clean copper (111) versus OH-terminated amorphous SiO2 (4.1 OH/nm²), initial uptake of MoCl5 after the inhibitor (dimethylamino)trimethylsilane (100 Pa; a full layer wherever it stays), precursor partial pressure 10 Pa by transition-state theory on rev-vdW-DF2//r2SCAN+rVV10 (no better than guessing on published processes) (remark: this method missed its lab check on sticking probabilities; first steps on ideal surfaces, not a film's selectivity; one patch of a glass that a learned potential made; the slab has a lower form; this approach missed its lab check on selectivity) => log10 of the uptake selectivity for Cu(111) over SiO2 (ratio of rates) at 250 °C 17.3